TlLi3O3 (P-31m, no. 162) | HSE06 | calculated band gap: 2.89 eV
WTaCsO6 (Imma, no. 74) | PBE | density: 6.84 g/cm³ | energy above competing phases: -61 meV/atom | cohesive energy: 6.51 eV/atom